First-principles data

## Ca3TaAs3O (Pnma)
r2SCAN meta-GGA results
effective hole mass parallel to a: 0.91 mₑ
hole effective mass along the c axis: 2.9 mₑ
b-axis hole effective mass: 4.5 mₑ

## CuAu-type IrNb
r2SCAN meta-GGA results
distance between the nearest niobium and iridium atoms: 2.80 Å